DFT results

trigonal NaCu6Rh9O18 (P31m), species: O2 by r²SCAN → average O2 desorption energy for complete release 3.40 eV per molecule, maximum mass loss as O2 17.8 %